Simulation summary

Crystal	Functional	Interface energy per unit area [J/m2]
Cu$_{2}$Sb/N-terminated diamond(100) contact	r2SCAN	3.59